Simulation summary

Formula  Space group  Case  Theory  Remark  Result  expt.
hexagonal HfCuSi  P6_3/mmc  -  PET-OMat-S (machine-learned potential)  -  volume 15.6 Å³/atom  -
orthorhombic Pt5Cd  Cmmm  -  LAK  -  reflectance at 589 nm 69.95 %; refractive index at 589 nm 2.323; extinction coefficient at 589 nm 4.459; refractive index at 193 nm 1.621; extinction coefficient at 193 nm 1.734  -
rhombohedral In4SnSe8  R3m  -1.5% uniaxial deformation along [1-100]  DFT (r2SCAN)  -  lattice constant a 7.891 Å; lattice constant c 19.51 Å; density 5.660 g/cm³; mean distance to the nearest neighbour 2.646 Å; shortest distance from Sn to its first shell of neighbours 2.649 Å; longest distance from Sn to its first shell of neighbours 2.843 Å  -
tetragonal TaW6Co  P4/mmm  in the TaW6Mo lattice  optB88-vdW+SOC  -  magnetic moment 0.22 μB/atom  -
trigonal Cd2Hg2STe3  P3m1  (0001) in-plane biaxial strain of -1%  hybrid DFT (HSE06)  -  theoretical band gap 0.19 eV  -
hexagonal LaCo  P6_3/mmc  (0001) in-plane biaxial strain of +0.5%  PBEsol+SOC  -  density of states within about 0.2 eV of the Fermi level 0.697 states/eV per atom; largest spin moment on one atom 0.701 μB; largest orbital moment on one atom, in size 0.027 μB  -
orthorhombic Y4AsP2Sb  Imma  ordered Imma structure with 46% unlike-atom pairs  DFT (PBEsol)  -  formation energy -1.50 eV/atom  -
monoclinic ordered Sn0.5Ge0.5  C2/m  (010) in-plane biaxial strain of -1.2%  DFT (r2SCAN)  -  lattice constant a 6.140 Å; lattice constant b 5.637 Å; lattice constant c 6.102 Å; density 6.990 g/cm³; mean distance to the nearest neighbour 2.713 Å; shortest distance from Ge to its first shell of neighbours 2.570 Å  -
triclinic Zn2SnPbAs2Sb2  P1  -  PET-OMAD-S (machine-learned potential)  -  transverse speed of sound in a polycrystal 1.759 km/s; elastic Debye temperature 192.0 K  -
hexagonal Ti6RuTeSe  P-6  -  PET-OMat-S (machine-learned potential)  -  lowest optical phonon at the zone centre (negative if imaginary) 90.53 cm⁻¹  -
rhombohedral PtP  R-3m  biaxially strained by -4.5% in the (0001) plane, cell otherwise fixed  DFT-LDA  -  density of states within about 0.2 eV of the Fermi level 0.551 states/eV per atom; mean Fermi velocity 5.719 10⁵ m/s  -
tetragonal AgAlPbTe4  I-4  -  BEEF-vdW  -  density of states within about 0.2 eV of the Fermi level 0.226 states/eV per atom  -
orthorhombic Cu3Ga2Sn  Amm2  -  DFT (PBEsol)  -  formation energy 0.05 eV/atom  -
Co5Au  Cmmm  -  EAM (force field)  -  shear modulus (Hill average) 52.71 GPa; Young's modulus (Hill average) 143.6 GPa; Poisson's ratio (Hill average) 0.362; longitudinal speed of sound in a polycrystal 4.658 km/s; transverse speed of sound in a polycrystal 2.168 km/s; elastic Debye temperature 316.3 K  -
monoclinic GaSb3S2Se2Te2  Cm  -  HSE06+D3(BJ)  -  theoretical smallest direct gap 0.819 eV  -
W2Fe3Si  P63/mmc  spins up-up-down  DFT (r2SCAN)  doubtful  energy relative to the parallel start 274.7 meV per Fe atom  -
BaAl2SnO6  P4/mmm  -  DFT-LDA  -  density of states within about 0.2 eV of the Fermi level 0.239 states/eV per atom  -
trigonal TlPbSbBr6  P312  -  DFT (r2SCAN)  -  formation energy -0.99 eV/atom  -
trigonal Ni2Au  P-3m1  -  DFT (PBEsol)  without LO-TO splitting  highest zone-center phonon 267 cm-1  -
tetragonal Y5LiIn4  P4/mmm  -  DFT (r2SCAN)  -  volume 26.2 Å³/atom  -
Ge2In2S5  P-3m1  -  r2SCAN+rVV10  -  formation energy -0.54 eV/atom  -
rhombohedral ZnTe  R3m  -  DFT-LDA  -  electron effective mass 0.09 m_e  ZnTe (cubic, F-43m): electron mass = 0.122 m_e
hexagonal Mg3AlN3  P6_3/mmc  -  PET-OMat-S (machine-learned potential)  without LO-TO splitting  highest zone-center phonon 962 cm-1  -
orthorhombic Mg2CdY3Cu3  Amm2  (001) in-plane biaxial strain of -1.5%  HISS  -  theoretical band gap 0.00 eV  -
monoclinic TiSn2S2Te2Se2  C2/m  (100) in-plane biaxial strain of -3%  r2SCAN+D3(BJ)  -  theoretical band gap 0.00 eV  -
TaCr7  I4/mmm  at 6 GPa  DFT (PBEsol)  -  volume 11.7 Å³/atom  -
rhombohedral SrB2PtO6  R-3  -  SevenNet-0 (machine-learned potential)  -  volume 11.9 Å³/atom  -
Ru3PtNiAl5  P4mm  -  DFT (PBEsol)  -  formation energy -0.76 eV/atom  -
hexagonal Zr4RuAlC2  P-6m2  at 8 GPa  vdW-DF2  -  density of states within about 0.2 eV of the Fermi level 0.608 states/eV per atom  -
tetragonal PbHgS2  I-42d  -  DFT (PBEsol)  -  hole mass (harmonic mean over directions) 2.366 m_e  -
monoclinic C2H6Zn  P2_1/c  at 2 GPa  rVV10  -  volume 8.4 Å³/atom  -
V4O5  I4/m  -  DFT (PBEsol)  -  density of states within about 0.2 eV of the Fermi level 0.767 states/eV per atom; spin polarisation near the Fermi level 53.93 %; largest spin moment on one atom 1.017 μB  -